Simulation summary

CuGeSbTe in R3m, no. 160; r2SCAN+rVV10; rigidity modulus 24 GPa; elastic modulus (E) 64 GPa
Zr4MoC4N in P63/mmc, no. 194; DFT-r2SCAN; magnetization M 0.00 μB/atom
ordered Ge0.125Si0.875 in P63mc, no. 186; DFT-HSE06; formation energy from the elements 0.01 eV atom⁻¹
Ru2B(0001) in P63/mmc, no. 194; DFT-r2SCAN; WF 4.25 eV